DFT results

Crystal  Symmetry  System  Method  Result
RbAu  Fm-3m  using the CsAu cell parameters  HSE06  mean nearest-neighbor separation 3.722 angstrom; mean bond length between the Rb site and its 6 nearest neighbours 3.722 angstrom
LiIn<sub>2</sub>SbS<sub>2</sub>  I-4m2  using the LiIn<sub>2</sub>AsS<sub>2</sub> cell parameters  r2SCAN  mean nearest-neighbor separation 2.468 angstrom; mean bond length between the Sb site and its 4 nearest neighbours 2.719 angstrom
Pt7Ag  Fm-3m  on the lattice of Pt7Ni  r2SCAN  mean nearest-neighbor separation 2.759 angstrom; mean bond length between the Ag site and its 12 nearest neighbours 2.759 angstrom
AgCu<sub>2</sub>Al<sub>4</sub>  I4/mmm  using the RhCu<sub>2</sub>Al<sub>4</sub> cell parameters  r2SCAN  mean nearest-neighbor separation 2.542 angstrom; mean bond length between the Ag site and its 8 nearest neighbours 2.542 angstrom
Mo<sub>2</sub>BSi  P6<sub>3</sub>/mmc  using the Mo<sub>2</sub>BGe cell parameters  r2SCAN  mean nearest-neighbor separation 2.312 angstrom; mean bond length between the Si site and its 6 nearest neighbours 2.590 angstrom
brownmillerite Sr<sub>2</sub>In<sub>2</sub>O<sub>5</sub>  -  +2.4% (100) biaxial strain, out-of-plane dimension fixed  r2SCAN  mean nearest-neighbor separation 2.193 angstrom; shortest In–X distance (X in the first shell) 2.043 angstrom; maximum distance from In to its first-shell neighbors 2.270 angstrom
Al<sub>2</sub>NiSi  P6<sub>3</sub>/mmc  using the Mg<sub>2</sub>NiSi cell parameters  r2SCAN  mean nearest-neighbor separation 2.560 angstrom; mean bond length between the Al site and its 11 nearest neighbours 2.782 angstrom
Sc<sub>2</sub>ZnGeN<sub>4</sub>  I-4  +2.4% (110) biaxial strain, out-of-plane dimension fixed  r2SCAN  mean nearest-neighbor separation 1.982 angstrom; shortest N–X distance (X in the first shell) 1.903 angstrom; maximum distance from N to its first-shell neighbors 2.142 angstrom
Sr<sub>2</sub>SeH<sub>2</sub>  I4/mmm  shear strain of +4.5% between the [110] and [001] directions  r2SCAN  mean nearest-neighbor separation 2.597 angstrom; shortest Se–X distance (X in the first shell) 3.217 angstrom; maximum distance from Se to its first-shell neighbors 3.429 angstrom
BeZnSe<sub>2</sub>  I-42d  using the BeCdSe<sub>2</sub> cell parameters  r2SCAN  mean nearest-neighbor separation 2.389 angstrom; mean bond length between the Zn site and its 4 nearest neighbours 2.539 angstrom
VTa<sub>3</sub>  P4/mmm  using the VW<sub>3</sub> cell parameters  r2SCAN  mean nearest-neighbor separation 2.704 angstrom; mean bond length between the Ta site and its 8 nearest neighbours 2.704 angstrom
Ti<sub>2</sub>TaZrN<sub>4</sub>  I4/mmm  using the Ti<sub>2</sub>TaNbN<sub>4</sub> cell parameters  PBEsol  mean nearest-neighbor separation 2.134 angstrom; mean bond length between the Zr site and its 6 nearest neighbours 2.161 angstrom
Pb<sub>3</sub>Hg<sub>3</sub>SeTe<sub>5</sub>  Pmm2  using the Cd<sub>3</sub>Hg<sub>3</sub>SeTe<sub>5</sub> cell parameters  r2SCAN  mean nearest-neighbor separation 2.767 angstrom; mean bond length between the Pb site and its 4 nearest neighbours 2.943 angstrom
LaYRu<sub>2</sub>Co<sub>2</sub>B<sub>4</sub>  C222  uniaxial [100] strain of +1.5%, laterally clamped  r2SCAN  mean nearest-neighbor separation 2.262 angstrom; shortest Co–X distance (X in the first shell) 2.055 angstrom; maximum distance from Co to its first-shell neighbors 2.057 angstrom
Ag<sub>2</sub>Li<sub>2</sub>SrP<sub>2</sub>  R-3m  using the Na<sub>2</sub>Li<sub>2</sub>SrP<sub>2</sub> cell parameters  r2SCAN  mean nearest-neighbor separation 2.742 angstrom; mean bond length between the Ag site and its 11 nearest neighbours 2.913 angstrom
BaMg<sub>4</sub>Sn<sub>2</sub>Si  P4/mmm  using the BaMg<sub>4</sub>Ge<sub>2</sub>Si cell parameters  r2SCAN  mean nearest-neighbor separation 2.840 angstrom; mean bond length between the Sn site and its 5 nearest neighbours 2.760 angstrom
4H-ZnS  P63mc  +2% uniaxial strain along [11-20], other dimensions held  r2SCAN  mean nearest-neighbor separation 2.345 angstrom; shortest Zn–X distance (X in the first shell) 2.344 angstrom; maximum distance from Zn to its first-shell neighbors 2.354 angstrom
BaCd<sub>2</sub>  Fd-3m  using the BaIn<sub>2</sub> cell parameters  r2SCAN  mean nearest-neighbor separation 3.394 angstrom; mean bond length between the Cd site and its 6 nearest neighbours 3.210 angstrom
Cu2ZnSnS4  I-4  +3.6% biaxial strain in the (001) plane, other dimensions held  r2SCAN  mean nearest-neighbor separation 2.382 angstrom; shortest Sn–X distance (X in the first shell) 2.479 angstrom; maximum distance from Sn to its first-shell neighbors 2.479 angstrom
ordered Ga<sub>0.5</sub>Al<sub>1.5</sub>Se<sub>0.5</sub>Te<sub>2.5</sub>  Pm  using the GaSb<sub>3</sub>SeTe<sub>5</sub> cell parameters  r²SCAN+rVV10  mean nearest-neighbor separation 2.585 angstrom; mean bond length between the Al site and its 6 nearest neighbours 3.015 angstrom
ordered Mg<sub>0.4</sub>Hg<sub>0.2</sub>Zn<sub>0.4</sub>Te  R3m  shear strain of +2.25% between the [0001] and [11-20] directions  HSE06  mean nearest-neighbor separation 2.727 angstrom; shortest Te–X distance (X in the first shell) 2.664 angstrom; maximum distance from Te to its first-shell neighbors 2.821 angstrom
Li<sub>3</sub>TaSe<sub>4</sub>  P-43m  using the Li<sub>3</sub>VSe<sub>4</sub> cell parameters  r2SCAN  mean nearest-neighbor separation 2.469 angstrom; mean bond length between the Ta site and its 4 nearest neighbours 2.398 angstrom
ordered Ta<sub>0.5</sub>Nb<sub>0.5</sub>As<sub>0.5</sub>P<sub>0.5</sub>  Pc  +1.5% (010) biaxial strain, out-of-plane dimension fixed  r2SCAN  mean nearest-neighbor separation 2.579 angstrom; shortest P–X distance (X in the first shell) 2.569 angstrom; maximum distance from P to its first-shell neighbors 2.645 angstrom
Sc2CS  R-3m  on the lattice of Sc2NS  PBEsol  mean nearest-neighbor separation 2.345 angstrom; mean bond length between the C site and its 6 nearest neighbours 2.277 angstrom